Computed values

At the the mean of r2SCAN and BEEF-vdW level, O2 on Ru(0001), bare shows an E_act (O₂ diss.) of 0.00 eV, an O₂ dissociative chemisorption energy of -5.49 eV and a work function prior to adsorption of O₂ of 5.12 eV.
At the the mean of r2SCAN and BEEF-vdW level, O₂/Pd(111) with 3/8 ML coadsorbed oxygen (distant from the pair) shows an E_act (O₂ diss.) of 0.66 eV, an O₂ dissociative chemisorption energy of -0.33 eV and a work function prior to adsorption of O₂ of 6.20 eV.
At the the mean of r2SCAN and BEEF-vdW level, O2 on a monolayer of Mo on W(110), bare shows an E_act (O₂ diss.) of 0.00 eV, an O₂ dissociative chemisorption energy of -8.33 eV and a work function prior to adsorption of O₂ of 4.67 eV.
According to BEEF-vdW (VASP, free layers: 2, layers: 4), O₂ on O(1/4 ML)/Rh(1 ML)/Ru(0001) has an E_act (O₂ diss.) of 0.00 eV, an O₂ dissociative chemisorption energy of -1.91 eV and a work function prior to adsorption of O₂ of 5.86 eV.
According to BEEF-vdW (Quantum ESPRESSO), O2 on Rh(111), with oxygen at 3/4 ML has an E_act (O₂ diss.) of 1.17 eV, an O₂ dissociative chemisorption energy of -0.59 eV and a work function prior to adsorption of O₂ of 6.85 eV.
According to HSE06 (VASP), O₂ on clean Nb(110) has an E_act (O₂ diss.) of 0.11 eV, an O₂ dissociative chemisorption energy of -10.07 eV and a work function prior to adsorption of O₂ of 4.67 eV.
At the the mean of r2SCAN and BEEF-vdW level, O2 on Al(111), with oxygen at 1/4 ML shows an E_act (O₂ diss.) of 0.00 eV, an O₂ dissociative chemisorption energy of -9.66 eV and a work function prior to adsorption of O₂ of 4.07 eV.
At the BEEF-vdW (VASP, free layers: 2, k points: 12, layers: 4) level, O2 on Co(0001), with oxygen at 3/8 ML, away from the pair shows an E_act (O₂ diss.) of 0.00 eV, an O₂ dissociative chemisorption energy of -2.29 eV and a work function prior to adsorption of O₂ of 6.32 eV.
At the the mean of r2SCAN and BEEF-vdW level, O₂ on O(3/4 ML)/Ru(1 ML)/Re(0001) shows an E_act (O₂ diss.) of 0.26 eV, an O₂ dissociative chemisorption energy of -3.39 eV and a work function prior to adsorption of O₂ of 6.37 eV.
At the r2SCAN (VASP) level, O₂ on clean V(110) shows an E_act (O₂ diss.) of 0.00 eV, an O₂ dissociative chemisorption energy of -10.94 eV and a work function prior to adsorption of O₂ of 4.92 eV.
According to BEEF-vdW (VASP), O₂ on Pt(111) covered by a single atomic layer of Pd (no coadsorbates) has an E_act (O₂ diss.) of 0.12 eV, an O₂ dissociative chemisorption energy of -1.96 eV and a work function prior to adsorption of O₂ of 5.32 eV.
At the the mean of r2SCAN and BEEF-vdW level, O₂/Pt(111) with 3/8 ML coadsorbed oxygen (distant from the pair) shows an E_act (O₂ diss.) of 0.59 eV, an O₂ dissociative chemisorption energy of -0.33 eV and a work function prior to adsorption of O₂ of 6.08 eV.
At the BEEF-vdW (VASP) level, O₂ on Ti(0001) precovered with 3/4 ML O shows an E_act (O₂ diss.) of 0.00 eV, an O₂ dissociative chemisorption energy of -9.32 eV and a work function prior to adsorption of O₂ of 5.01 eV.
According to HSE06 (VASP, layers: 4), O₂ on clean Os(0001) has an E_act (O₂ diss.) of 0.18 eV, an O₂ dissociative chemisorption energy of -4.76 eV and a work function prior to adsorption of O₂ of 5.45 eV.
According to HSE06 (VASP, layers: 4), O₂ on Ni(111) precovered with 1/2 ML O has an E_act (O₂ diss.) of 2.81 eV, an O₂ dissociative chemisorption energy of 0.65 eV and a work function prior to adsorption of O₂ of 7.08 eV.
According to HSE06 (our DFT code), O₂ on an O-precovered, Ir(111)-supported Pt monolayer (3/8 ML O, remote from the pair) has an E_act (O₂ diss.) of 1.08 eV, an O₂ dissociative chemisorption energy of 0.72 eV and a work function prior to adsorption of O₂ of 6.43 eV.
At the BEEF-vdW (Quantum ESPRESSO, free layers: 2, k points: 12, layers: 4) level, O₂ on O(1/4 ML)/Pt(1 ML)/Ru(0001) shows an E_act (O₂ diss.) of 1.17 eV, an O₂ dissociative chemisorption energy of 0.68 eV and a work function prior to adsorption of O₂ of 6.28 eV.
At the HSE06 (our DFT code) level, O2 on Re(0001), with oxygen at 1/4 ML shows an E_act (O₂ diss.) of 0.04 eV and an O₂ dissociative chemisorption energy of -7.27 eV.
At the r2SCAN (VASP, free layers: 2, k points: 12, layers: 4, spin orbit: False) level, O2 on Ir(111), with oxygen at 3/8 ML, beside the pair shows an E_act (O₂ diss.) of 0.20 eV, an O₂ dissociative chemisorption energy of -1.90 eV and a work function prior to adsorption of O₂ of 5.95 eV.
At the the mean of r2SCAN and BEEF-vdW level, O2 on a monolayer of Rh on Ir(111), with oxygen at 1/2 ML shows an E_act (O₂ diss.) of 0.34 eV, an O₂ dissociative chemisorption energy of -1.83 eV and a work function prior to adsorption of O₂ of 6.39 eV.
According to the mean of r2SCAN and BEEF-vdW, O₂ on Ta(110) precovered with 3/4 ML O has an E_act (O₂ diss.) of 0.00 eV, an O₂ dissociative chemisorption energy of -7.65 eV and a work function prior to adsorption of O₂ of 5.41 eV.